Computed values

Compound	Space group	Theory	Net magnetic moment [μB/atom]
YScB2O6	P-1	DFT (r2SCAN)	0.00